We ran DD-RSH-CAM on the hydrogen interstitial (H_{i}) in sinoite (disilicon dinitride oxide) and found that its charge-state transition level (+1/-1) referenced to the VBM is 5.07 eV and its charge-state transition level (+1/-1) under the CBM is 3.06 eV.